Calculated properties

Calculations on PbTeO₄ (space group C2/c) with HSE yield a formation energy of -1.0 eV per atom. Calculations on Th₃GeC (space group Cmcm) with r²SCAN yield a formation energy of -0.6 eV per atom. With r²SCAN, we obtain for Rb₂CaSiO₄ (space group I4̄) a formation energy of -2.7 eV per atom. Calculations on K2CrAs (space group Cmcm) with r2SCAN+rVV10 yield a formation energy of -0.3 eV per atom. Calculations on AgCdVO₄ (space group Cm) with r²SCAN yield a formation energy of -1.7 eV per atom. With r2SCAN+rVV10, we obtain for BiCr3Se6 (space group C2/m) a formation energy of -0.7 eV per atom. Calculations on LiBe₂B₄ (space group Immm) with r²SCAN yield a formation energy of 0.0 eV per atom. Calculations on La₂H₅ (space group R3̄m) with r2SCAN+rVV10 yield a formation energy of -0.7 eV per atom. With r2SCAN+rVV10, we obtain for BiTaO₄ (space group P2/c) a formation energy of -2.5 eV per atom. With r²SCAN, we obtain for HfOsSi (space group F4̄3m) a formation energy of -0.3 eV per atom. With r²SCAN, we obtain for KNbWO₆ (space group P2) a formation energy of -2.6 eV per atom. Calculations on SnIr₂AsSe₂ (space group Pm) with r2SCAN+rVV10 yield a formation energy of -0.5 eV per atom.